Q: What does DFT (r2SCAN) give for wurtzite GaN doped with 8.33% Sc on the cation sites ((0001) film with εxx = εyy = +3% in the film plane, one Ga₄₄Sc₄N₄₈ SQS supercell, all dipoles reversed together via the layered hexagonal structure) (remark: not checked against measurements)?
A: The polarisation switching barrier is 372.7 meV per formula unit and the E_reversed − E_initial (dopants fixed in place) is 0.0 meV per formula unit.